Computed values

compound	space group	system	method	remark	result
BiPt2Sb	P-6m2, hexagonal	neutral O_i defect, 32-atom supercell	DFT (r2SCAN)	-	D(E) averaged from about 0.4 eV below to about 0.4 eV above E_F 0.465 states/eV per atom
PtSnNbS6	P3m1, trigonal	neutral Vac_S defect (site 2 of 6), 36-atom supercell	rev-vdW-DF2	-	D(E) averaged from about 0.4 eV below to about 0.4 eV above E_F 0.236 states/eV per atom
Li2O	P42/mnm, tetragonal	(1 0 0) surface plane, slab thickness = 10.7 Å	hybrid DFT (HSE06)	-	VBM depth below vacuum 4.12 eV
RhNaRb2Cl6	P-3m1, trigonal	(10-10) surface plane, slab thickness = 12.0 Å	MS2	-	VBM depth below vacuum 5.64 eV
Ga2AlIn3P6	Cm, monoclinic	-	DFT-PBEsol	-	computed band-gap energy 1.15 eV
Ga2Ti2Mg	P4/mbm, tetragonal	(1 0 1) surface plane, slab thickness = 9.2 Å	DFT (r2SCAN)	-	work function φ 3.71 eV
Pt2Hf2Sc	P4/mbm, tetragonal	neutral Hf_Sc defect, 30-atom host supercell, chemical potentials taken from the elemental phases	PET-MAD-S 1.6 (machine-learned potential)	-	formation energy 0.32 eV
InIr2Hf	I4/mmm, tetragonal	(1 0 0) surface plane, slab thickness = 4.3 Å	r2SCAN+D3(BJ)+SOC	doubtful: it includes the strain energy of another functional's geometry	γ_surf 2.39 J/m²
B5N4As	Imm2, orthorhombic	Al_B defect (next to 3 N), 1 in every 25 substituted	PET-OMat-S (machine-learned potential)	doubtful: the cell isn't fully relaxed	substitution energy E_sub 1.55 eV
Ir3TaSi2	P4/mmm, tetragonal	-	hybrid DFT (HSE06)	-	D(E) averaged from about 0.4 eV below to about 0.4 eV above E_F 0.342 states/eV per atom
HgAgCuSiS4	I-4, tetragonal	-	DFT (LDA)	-	formation energy -0.47 eV atom⁻¹
Hf2ZrNbS8	P-3m1	Sb substituting for S (site 1 of 4), 1 in 24	r2SCAN+D3(BJ)	-	D(E) averaged from about 0.4 eV below to about 0.4 eV above E_F 0.290 states/eV per atom
GaV2C	P63/mmc, hexagonal	Co_Ga defect, 1 in every 8 substituted	DFT (r2SCAN)	-	cell parameter a 2.909 angstrom; cell length c 12.78 angstrom; ⟨d⟩ from the doped site to its 12 NNs 2.789 angstrom; relative change in mean atomic volume -0.623 %
Cu2Li2TeO6	C2/m, monoclinic	Cd_Li defect, 1 in every 8 substituted	DFT (r2SCAN)	-	cell parameter a 5.761 angstrom; b lattice parameter 8.641 angstrom; cell length c 5.437 angstrom; ⟨d⟩ from the doped site to its 4 NNs 2.231 angstrom; relative change in mean atomic volume 3.706 %
GaAlAg2Cl2Br6	P1, triclinic	-	SOGGA11	doubtful: it includes the strain energy of another functional's geometry	formation energy -0.90 eV atom⁻¹
Nb3CN2	P21, monoclinic	(1 1 0) surface plane, slab thickness = 8.8 Å	r2SCAN+D3(BJ)	-	work function φ 3.73 eV
Mg14CuAl	P-6m2	neutral Mg vacancy (next to 2 Al and 10 Mg), 48-atom cell, from the pure elements	DFT (r2SCAN)	doubtful	formation energy 0.94 eV
Ca3PdIn3Sn2	P-62m	(10-10) surface, 6.5 Å film	hybrid DFT (HSE06)	-	D(E) averaged from about 0.2 eV below to about 0.2 eV above E_F 0.640 states/eV per atom
TlI3	Pnma, orthorhombic	(0 1 0) surface plane, slab thickness = 12.4 Å	DFT-PBEsol	-	VBM depth below vacuum 5.94 eV
MgZnSnO4	Cm	-	optB88-vdW	-	computed ε(lowest unoccupied) − ε(highest occupied) 0.411 eV
Y2RuNiGa4	Amm2	neutral H interstitial, 32-atom cell, from the pure elements	DFT (r2SCAN)	-	formation energy -0.28 eV
Ni3Pt2	I4/mmm, tetragonal	-	PBEsol+DMFT	-	long-time d-shell moment in the paramagnet (maximum over sites) 0.453 μB; max. instantaneous d moment 1.060 μB; quasiparticle mass renormalization 1.992
ordered CdS0.5Te0.5	R3m, rhombohedral	(11-20) surface plane, slab thickness = 8.7 Å	DFT-PBEsol	-	EA 4.11 eV
In6Rh4La	I-42m, tetragonal	(1 0 0) surface plane, slab thickness = 10.3 Å	PET-MAD-S 1.6 (machine-learned potential)	-	γ_surf 1.51 J/m²
ordered Sn0.4Ge0.2Si0.4	C2/m, monoclinic	-	vdW-DF-cx	doubtful	D(E) averaged from about 0.4 eV below to about 0.4 eV above E_F 0.162 states/eV per atom
Cs2NaVCl6	Fm-3m	Te substituting for Cl, 8.33% Te	DFT-PBEsol	-	D(E) averaged from about 0.4 eV below to about 0.4 eV above E_F 0.336 states/eV per atom; degree of spin polarisation around E_F 99.47 %; net magnetic moment of the simulation cell (spin only) 3 μB; maximum spin magnetic moment on a single atom 1.744 μB
Sr3Ga2O6	I4/mmm	-	MS1	-	conduction-band effective mass 0.35 m₀
InBa2O3Cl	P4/nmm, tetragonal	-	hybrid DFT (HSE06)	-	computed band-gap energy 3.43 eV
Mg3YSc3	-	(0001) film, about 13 Å thick (on the ordered crystal's own axes), with Zn for the outermost Mg	DFT-PBEsol	-	work function φ 3.43 eV
Al2MgS4	I-42m, tetragonal	-	PET-OMat-S+D3(BJ) (machine-learned potential)	-	modulus of rigidity (Hill average) 15.18 GPa; E_Hill 41.12 GPa; elastic stiffness c11 66.22 GPa; elastic stiffness c12 61.17 GPa; elastic stiffness c13 30.08 GPa; elastic stiffness c33 60.37 GPa
Sn3PtS6Se2	P3m1	neutral S-on-Se antisite (next to 3 Pt), 36-atom cell, from the pure elements	rMS-RPBEl	doubtful: it includes the strain energy of another functional's geometry	formation energy 0.03 eV
WMo4S4Se6	-	Sb substituting for Se (site 1 of 6) in a sheet, 1 in 12	DFT (r2SCAN)	doubtful	EA 5.59 eV